Formula, Theory, Remark, Migration activation energy Em of the O interstitial along [001] [eV], Migration activation energy Em of the O interstitial along [12̄0] [eV]
intergranular diffusion of O along the Σ5 (210)[001] symmetrical tilt boundary in fcc Rh, RPBE, the same calculation in r2SCAN missed its lab check, 0.66, 0.93